Computed values

- otherwise H-covered Si(110), reaction AsH2C(CH3)3(g) → AsHC(CH3)3* + H* (dissociative adsorption) at two top atoms that surface each other across a trough (bare Si and bare Si), 1.25 nm² cell: r2SCAN+rVV10 (remark: that state lies past the path's highest saddle) ZPE correction to the adsorption energy of the unreacted adsorbed state 0.02 eV